monoclinic Hf$_{2}$ON$_{2}$ (space group No. 14) | r²SCAN | nearest-neighbour Hf–N distance: 2.04 angstrom | nearest-neighbour Hf–O distance: 2.09 angstrom
rhombohedral Ni$_{8}$Zr$_{3}$Mg (space group No. 160) | r²SCAN | shortest Ni–Ni bond length: 2.40 angstrom | nearest-neighbour Zr–Ni distance: 2.76 angstrom | nearest-neighbour Mg–Ni distance: 2.79 angstrom
monoclinic Mo$_{2}$Ti$_{4}$C$_{3}$As$_{3}$ (space group No. 15) | r²SCAN | nearest-neighbour Mo–C distance: 2.10 angstrom | nearest-neighbour Ti–C distance: 2.14 angstrom | nearest-neighbour Ti–As distance: 2.58 angstrom
rhombohedral CeRb$_{2}$Te$_{3}$O$_{12}$ (space group No. 166) | r²SCAN | nearest-neighbour Te–O distance: 1.88 angstrom | nearest-neighbour Ce–O distance: 2.22 angstrom | nearest-neighbour Rb–O distance: 3.14 angstrom
Hf3WFe8 (space group R3m) | r²SCAN | shortest Fe–Fe bond length: 2.44 angstrom | nearest-neighbour Hf–Fe distance: 2.83 angstrom | nearest-neighbour W–Fe distance: 2.84 angstrom
monoclinic SnHg$_{2}$S (space group No. 11) | r2SCAN+rVV10 | nearest-neighbour Sn–S distance: 2.61 angstrom | shortest Hg–Hg bond length: 2.98 angstrom
monoclinic CuCsS$_{3}$ (space group No. 15) | r2SCAN+rVV10 | shortest S–S bond length: 2.10 angstrom | nearest-neighbour Cu–S distance: 2.27 angstrom | nearest-neighbour Cs–S distance: 3.52 angstrom
tetragonal Ru$_{5}$Nb$_{2}$SiB$_{2}$ (space group No. 127) | r²SCAN | nearest-neighbour Ru–B distance: 2.18 angstrom | nearest-neighbour Ru–Si distance: 2.52 angstrom | nearest-neighbour Nb–B distance: 2.59 angstrom